1. Ge2As2Te5 (space group P-3m1), -3% biaxial strain parallel to (0001): rev-vdW-DF2 (0001) out-of-plane strain 3.514 %